compound, space group, method, onset of strong absorption (10 per μm) [eV], reflectance at 589 nm [%], refractive index at 589 nm, extinction coefficient at 589 nm, refractive index at 193 nm, extinction coefficient at 193 nm, expt.
PbZrO3, R-3c, PBEsol, 3.087, 22.50, 2.805, 0.000, 2.484, 2.267, "PbZrO3 (Pbam): refractive index 2.2 (at 589 nm, greatest principal value)"